r2SCAN predicts that CoMgMn4Ni4 in P4/m has a magnetization M of 1.90 μB per atom.
r2SCAN predicts that Al3AuNi2Zr3 in P-62m has a magnetization M of 0.00 μB per atom.